Calculated properties

According to r2SCAN, Cl replacing Ti at the N-terminated TiN(111)/C54 TiSi2(001) coincidence interface (substituting on the most open Ti site, one solute atom per 1.38 nm², matched at 7:19 surface cells, rotated by 4.2°, TiN strained by -3.1% and -3.6%, with a the shortest axis and c the longest) (remark: not checked against measurements; an idealized interface, with no sites tried inside the TiN; the solute relaxes over 1 Å off that site) has a segregation energy relative to a substitutional site in bulk TiSi2 (negative = favorable segregation) of -1.63 eV.